Compound	Case	Functional	Remark	Result
bare Cu(100)	one impact of a neutral 25 eV Ar atom, incident along the normal, aimed at a point 0.1 Å from the highest Cu atom, on a line that passes 0.10 Å from Cu at the top and 1.69 Å from Cu 1.8 Å below the top, slab at 0 K	r2SCAN molecular dynamics	one trajectory, not a mean	greatest depth of the Ar (below the host's highest atom, negative above it) -1.22 Å; closest approach of the projectile to any Cu atom 1.38 Å; greatest recoil energy of any of the slab's Cu atoms 18.98 eV
C-type Sc2O3	interstitial titanium, in the lowest-energy configuration along its migration path	DFT (r2SCAN)	not checked against measurements	relaxation volume (charge +2, Fermi level at the valence band top) 11.1 Å³; relaxation volume (charge +2, Fermi level at the conduction band bottom) 13.7 Å³